DFT results

B3LYP-D4/C-PCM run on aqueous cleavage of the Si-N bond of Si(OPO(OH)2)(OH)2-NHSiH3 (a cluster model of nitride in phosphoric acid) by HF, 3 additional explicit water molecules, 1 M etchant, associative mechanism (remark: this method missed its lab check; ωB97M-V's Si-N barriers are far below those from measured etch rates) finished: free energy rise between the two structures that determine the ωB97M-V barrier (25 °C) = 31.5 kJ/mol
r²SCAN+rVV10 run on bare Cu(111), reaction ZnEt2 → ZnEt* + Et* (dissociative adsorption), 0.88 nm² cell (remark: not checked against measurements) finished: adsorption energy before reaction (negative if bound) = -1.17 eV, energy of reaction, from isolated reactants to product = -1.55 eV
RPBE on rescaled r²SCAN geometries run on cubic molybdenum (Mo) [Im-3m, #229], free-standing 1.12 nm thick (110) film, 5 atomic layers thick, top surface covered by an ordered fluorine overlayer at 7.1 atoms nm⁻², T = 300 K, current ∥ [001] (remark: not checked against measurements) finished: ballistic-limit G/W (chemical potential shift Δμ = -0.2 eV) = 15.4 G₀/nm, ballistic-limit G/W (chemical potential shift Δμ = -0.1 eV) = 15.3 G₀/nm, ballistic-limit G/W (chemical potential shift Δμ = +0.1 eV) = 15.2 G₀/nm, ballistic-limit G/W (chemical potential shift Δμ = +0.2 eV) = 15.5 G₀/nm
CCSD(T)//ωB97X-D3(BJ) run on removal of one bromine atom from an isolated GeHBr molecule to leave GeH (remark: not checked against measurements) finished: dissociation energy at 0 K = 3.39 eV